{"compound": "rhombohedral rhenium(III) bromide (ReBr3)", "space_group": "No. 166", "method": "r2SCAN+rVV10", "atomic volume [Å³ per atom]": 29.8}
{"compound": "orthorhombic Sb1 Te2 Y3", "space_group": "No. 71", "system": "(001) facet, terminated by Te over Y", "method": "r2SCAN+rVV10", "mean in-plane tensile surface stress [N/m]": 0.9}
{"compound": "monoclinic Ge1 Na3 Te3", "space_group": "No. 14", "system": "(010) facet, terminated by Na over Te", "method": "r2SCAN+rVV10", "surface energy σ [J/m^2]": 0.29}
{"compound": "monoclinic Ca2 Ni1 O6 Ru1", "space_group": "No. 12", "system": "(001) facet, terminated by Ni over O and, on the other side, terminated by O over Ca", "method": "r²SCAN", "average tensile surface stress (τ11 + τ22)/2 [N/m]": -1.4}